First-principles data

monoclinic La₅Si₂O₁₂ (#12) by r²SCAN => mean distance from La to its 6 nearest neighbours 2.446 Å
monoclinic Tl₃Y₂LaS₃TeSe₂ (#8) by r²SCAN => mean distance from La to its 6 nearest neighbours 2.981 Å, mean distance from Y to its 6 nearest neighbours 2.868 Å
monoclinic YLa₃GePTe₂ (#6) by r²SCAN => mean distance from La to its 6 nearest neighbours 3.156 Å, mean distance from Y to its 6 nearest neighbours 3.076 Å
monoclinic Bi₆Y₃Lu₂La (#12) by r²SCAN => mean distance from La to its 6 nearest neighbours 3.243 Å, mean distance from Lu to its 6 nearest neighbours 3.140 Å
monoclinic CuYLa₂O₆ (#10) by r²SCAN => mean distance from La to its 6 nearest neighbours 2.415 Å, mean distance from Y to its 6 nearest neighbours 2.423 Å